Calculated properties

Within LAK on r2SCAN geometries, an O atom (bonded to 1 In, 1 Ga and 2 Zn; 2.43 Å from the defect) at interstitial H (charge -1; as H on metal; nearest metals Zn at 1.7 Å, In at 1.9 Å, Zn at 2.6 Å, Zn at 3.4 Å and Ga at 3.4 Å) in amorphous InGaZnO4 (a-InGaZnO4) (remark: such values missed their lab check; a learned potential made the glass; usually not the lowest form at this charge) is found to have a ¹⁷O quadrupolar coupling constant C_Q of -1.95 MHz. An O atom (bonded to 2 In and 1 Zn; 3.04 Å from the defect) at an O vacancy holding two H (charge +2; as one H on metal and a hydroxyl; the missing O was bonded to 2 Ga and 1 Zn; nearest metals Ga at 1.8 Å, Ga at 1.9 Å, Zn at 2.1 Å, Ga at 2.5 Å and Ga at 3.7 Å) in amorphous In-Ga-Zn oxide (In:Ga:Zn = 2:1:1) was studied in DFT-r2SCAN (remark: such values missed their lab check; a learned potential made the glass), where its ¹⁷O quadrupolar coupling constant C_Q equals 5.67 MHz and its asymmetry parameter η of the electric field gradient tensor equals 0.32. Within LAK on r2SCAN geometries, an O atom (bonded to 3 In and 1 Ga; 3.12 Å from the defect) at interstitial H (charge +1; as a hydroxyl; nearest metals In at 2.6 Å, In at 2.7 Å, In at 2.7 Å, In at 3.0 Å and Ga at 3.0 Å) in amorphous In-Ga oxide (In:Ga = 1:1) (remark: such values missed their lab check; a learned potential made the glass; includes a lasting rearrangement of the glass) is found to have a ¹⁷O quadrupolar coupling constant C_Q of -1.87 MHz. An O atom (bonded to 3 In at 2.03 to 2.21 Å) in amorphous In-Ga oxide (In:Ga = 3:1) (defect-free, quenched sample 3) was studied in HSE06 on r2SCAN geometries (remark: such values missed their lab check; a learned potential made the glass), where its ¹⁷O quadrupolar coupling constant C_Q equals 4.61 MHz.